Simulation summary

compound  case  theory  remark  log10 of the rate constant from the adsorbed state in s⁻¹ at 250 °C
amorphous SiO2 with 4.1 OH per 100 Å² of surface  reaction O-H* + Hf(MeCp)2Me2 → O-Hf(MeCp)Me2* + MeCpH (Hf(MeCp)2Me2 = dimethylbis(methylcyclopentadienyl)hafnium), 1.45 nm² cell, gas at 10 Pa  transition-state theory on ωB97M-V//r2SCAN+rVV10  r2SCAN+rVV10 missed its lab check on sticking probabilities; one patch of a glass that a learned potential made; the saddle may be that of another motion; the slab has a lower form; with estimated vibrations  -1.1